crystal	space group	theory	result
K$_3$AuGe$_4$	Pmmn	r2SCAN	D$_{calc}$ 4.14 g/cm³; E$_{hull}$ (compound itself excluded from the hull) -53 meV/atom; E$_{coh}$ 3.00 eV atom⁻¹
CaMn$_3$V$_4$O$_{12}$	Im$\bar{3}$	r2SCAN	E$_f$ -2.6 eV atom⁻¹